First-principles data

compound	system	theory	remark	result
amorphous HfO2 with 6.7 OH per nm², carrying the product of O-H* + RuO4 → O-RuO3(OH)*	H2 adsorbed, surface cell area 1.19 nm²	transition-state theory on HSE06-D3(BJ)//r2SCAN+rVV10	not checked against measurements; one patch of a glass that a learned potential made	Arrhenius activation energy of molecular desorption at 250 °C 0.06 eV; log10 k_des (k_des in s⁻¹) for desorption of the intact molecule at 150 °C 11.9; log10 k_des (k_des in s⁻¹) for desorption of the intact molecule at 250 °C 12.1; log10 k_des (k_des in s⁻¹) for desorption of the intact molecule at 350 °C 12.2; log10 k_des (k_des in s⁻¹) for desorption of the intact molecule at 450 °C 12.2
alpha-cristobalite SiO₂(101) with 4.9 surface hydroxyls per nm² present as single silanols	butanethiol adsorbed, surface cell area 1.63 nm²	transition-state theory on ωB97M-V//r2SCAN+rVV10	not checked against measurements	Arrhenius activation energy of molecular desorption at 250 °C 0.56 eV; log10 k_des (k_des in s⁻¹) for desorption of the intact molecule at 150 °C 10.8; log10 k_des (k_des in s⁻¹) for desorption of the intact molecule at 250 °C 12.1; log10 k_des (k_des in s⁻¹) for desorption of the intact molecule at 350 °C 12.9
amorphous Al2O3 with 7.2 OH per nm²	MoCl5 adsorbed on a full inhibitor layer of butanoic acid (bound by nPrCOOH + OH* → C4H7O2* + H2O; 4.5 per nm²), less one molecule per cell,, 1.11 nm² cell	transition-state theory on optB88-vdW//r2SCAN+rVV10	not checked against measurements; one patch of a glass that a learned potential made; the reference layer relaxed to a lower form; the slab has a lower form; with estimated vibrations	Arrhenius activation energy of molecular desorption at 400 °C 1.56 eV; log10 k_des (k_des in s⁻¹) for desorption of the intact molecule at 250 °C 2.1; log10 k_des (k_des in s⁻¹) for desorption of the intact molecule at 400 °C 5.5; log10 k_des (k_des in s⁻¹) for desorption of the intact molecule at 550 °C 7.6
bare Ru(0001)	MoCl5 adsorbed on a full inhibitor layer of butanal (bound by butanal → C4H7O* + ½ H2; 3.8 per nm²), less one molecule per cell,, 1.57 nm² cell	transition-state theory on optB88-vdW//r2SCAN+rVV10	not checked against measurements; the inhibitors move aside, over an unknown barrier; with estimated vibrations	Arrhenius activation energy of molecular desorption at 400 °C 3.64 eV; log10 k_des (k_des in s⁻¹) for desorption of the intact molecule at 250 °C -16.5; log10 k_des (k_des in s⁻¹) for desorption of the intact molecule at 400 °C -8.6; log10 k_des (k_des in s⁻¹) for desorption of the intact molecule at 550 °C -3.7
clean (110) surface of tungsten	(cyclopentadienyl)tris(dimethylamido)hafnium adsorbed on a full inhibitor layer of aniline (bound by aniline → C6H6N* + ½ H2; 2.0 per nm²), surface cell area 1.48 nm²	transition-state theory on optB88-vdW//r2SCAN+rVV10	not checked against measurements; its electronic state is in doubt; with estimated vibrations	Arrhenius activation energy of molecular desorption at 250 °C 1.11 eV; log10 k_des (k_des in s⁻¹) for desorption of the intact molecule at 150 °C 5.9; log10 k_des (k_des in s⁻¹) for desorption of the intact molecule at 250 °C 8.4; log10 k_des (k_des in s⁻¹) for desorption of the intact molecule at 350 °C 10.1
amorphous Si3N4 with 4.3 NH2 and 4.3 NH per nm²	HfCl4 adsorbed on a full inhibitor layer of butylamine (bound by BuNH2 → C4H11N*; 1.7 per nm²), less one molecule per cell,, 1.16 nm² cell	transition-state theory on rev-vdW-DF2//r2SCAN+rVV10	not checked against measurements; one patch of a glass that a learned potential made; the slab has a lower form; with estimated vibrations	Arrhenius activation energy of molecular desorption at 250 °C 2.43 eV; log10 k_des (k_des in s⁻¹) for desorption of the intact molecule at 150 °C -10.2; log10 k_des (k_des in s⁻¹) for desorption of the intact molecule at 250 °C -4.6; log10 k_des (k_des in s⁻¹) for desorption of the intact molecule at 350 °C -0.9
clean (110) surface of molybdenum	MoOCl4 adsorbed on a full inhibitor layer of butylphosphonic acid (bound by BuPO3H2 → PC4H10O3* + ½ H2; 5.9 per nm²), surface cell area 1.54 nm²	transition-state theory on rev-vdW-DF2//r2SCAN+rVV10	not checked against measurements; each molecule is taken to wait as the bound ion; the adsorbed precursor is ionized, so this holds only at about one per cell; with estimated vibrations	Arrhenius activation energy of molecular desorption at 400 °C 1.48 eV; log10 k_des (k_des in s⁻¹) for desorption of the intact molecule at 250 °C 2.3; log10 k_des (k_des in s⁻¹) for desorption of the intact molecule at 400 °C 5.5; log10 k_des (k_des in s⁻¹) for desorption of the intact molecule at 550 °C 7.5